Simulation summary

formula; case; theory; remark; H dissociation energy to interstitial H 6.9 Å into a-InGaZn4O7, EF at the VBM of a-InGaZn4O7 [eV]; binding energy of H relative to interstitial H at 6.9 Å into the amorphous InGaZn4O7, positive for bound, EF at the a-InGaZn4O7 midgap [eV]; binding energy relative to interstitial H 6.9 Å into amorphous InGaZn4O7, bound positive, Fermi level at the amorphous InGaZn4O7 conduction band edge [eV]
Al_Zn with added H near the a-Al2O3/a-InGaZn4O7 interface; z = 2.3 Å into amorphous InGaZn4O7, with z = 0 at interface 1; r2SCAN meta-GGA; "one site in one model; not checked against measurements"; -0.34; -0.34; -0.34